{"compound": "Al1 F3", "system": "primary knock-on fluorine atom, α-AlF3, recoil atom with 2 Al neighbours, 176 atoms, 0 K, launched along [0.76 0.24 -1 0.91] at 28° to the nearest bonded neighbour, passing 0.7 Å from the F atom 5.0 Å along the track", "method": "r2SCAN molecular dynamics", "remark": "not checked against measurements; from the kinematics of one head-on collision with a free atom", "kinematic threshold energy Eth of incident H ions for any lasting lattice damage [eV]": 234, "kinematic threshold energy Eth of incident He ions for any lasting lattice damage [eV]": 77.9, "kinematic threshold energy Eth of incident B ions for any lasting lattice damage [eV]": 48.5, "kinematic threshold energy Eth of incident F ions for any lasting lattice damage [eV]": 44.8, "kinematic threshold energy Eth of incident Ar ions for any lasting lattice damage [eV]": 51.3, "kinematic threshold energy Eth of incident As ions for any lasting lattice damage [eV]": 69.4}